Simulation summary

Within HLE17, the (010) surface of Be2CdSe3 (Fdd2) (5.8 Å film) is found to have a calculated lowest direct band-gap energy E_dir of 2.980 eV.
When Al2SiO5 (sillimanite, Pnma) is measured, the static permittivity is 9.29. Within DFT (PBEsol), Al2SiO5 (Cmcm) is found to have a low-frequency dielectric constant of 11.2.
A neutral Se vacancy (site 2 of 3) in ordered InSe0.75S0.25 (P-3m1) (48-site supercell, all Δμ = 0 relative to the elemental phases) was studied in SevenNet-l3i5+D3(BJ) (machine-learned potential), where its formation energy E_f equals 2.00 eV.
Within r²SCAN+D3(BJ), neutral N in an interstitial position in Y3O (yttrium oxide) (P6322) (yttrium-rich, 24 atoms/cell) is found to have a formation energy E_f of -3.55 eV.